[r²SCAN+rVV10] a shorted capacitor of wurtzite Al0.67Sc0.33N (0001) between Ti-ended TiN(111) electrodes, 8 cation planes thick, ordered alloy with zigzag chains of the rarer cation, rock-salt TiN strained to fit the film, abrupt single-domain model, with Ta in place of the metal of the electrode's first plane at its top interface, polarized toward the top interface, planes counted from the interface that the polarization points away from (remark: not checked against measurements; the electrode is strained by up to 5.6%): layer-averaged cation Bader charge (cation layer 7) = 2.22 e, layer-averaged cation Bader charge (cation layer 8) = 2.04 e
[r²SCAN+rVV10] a shorted capacitor of wurtzite Al0.75Y0.25N (0001) between Ta-ended TaC(111) electrodes, 8 cation planes thick, ordered alloy with zigzag chains of the rarer cation, rock-salt TaC strained to fit the film, abrupt single-domain model, planes counted from the interface that the polarization points away from (remark: not checked against measurements; the electrode is strained by up to 6.2%): layer-averaged cation Bader charge (cation layer 7) = 2.28 e, layer-averaged cation Bader charge (cation layer 8) = 1.70 e
[r²SCAN+rVV10] RuO2(110)/BaTiO3(001)/RuO2(110) capacitor (P4mm film, O-terminated electrodes) under short-circuit conditions, 11 cation planes thick, ending in BaO, rutile RuO2 strained to fit the film, single domain, polarity named as it started, planes counted from the interface that the polarization points away from (remark: not checked against measurements; the film didn't stay uniform, so its phase and any polarization are only the starting ones; an interface reacted): layer-averaged cation Bader charge (cation layer 7) = 1.56 e, layer-averaged cation Bader charge (cation layer 8) = 2.29 e, layer-averaged cation Bader charge (cation layer 9) = 1.56 e, layer-averaged cation Bader charge (cation layer 10) = 2.25 e, layer-averaged cation Bader charge (cation layer 11) = 1.59 e
[r²SCAN+rVV10] wurtzite Zn0.67Mg0.33O(0001) sandwiched between short-circuited B-terminated TiB2(0001) electrodes, N = 8 cation planes, zigzag-chain ordering of the minority cation, TiB2 (AlB2 type) strained to the film, sharp interfaces, monodomain, planes counted along P (remark: not checked against measurements; the electrode is strained by up to 7.3%; an electrode reconstructed): layer-averaged cation Bader charge (cation layer 7) = 1.41 e, layer-averaged cation Bader charge (cation layer 8) = 1.35 e